{"compound": "TiZr3SSe7", "space_group": "#156", "method": "PBE+D3(BJ)", "unit-cell parameter a [angstrom]": 3.665, "lattice constant c [angstrom]": 23.76}
{"compound": "BiSbS3", "space_group": "#12", "system": "two-dimensional (2D) nanosheet, 1L", "method": "PBE+rVV10L", "IP [eV]": 6.2}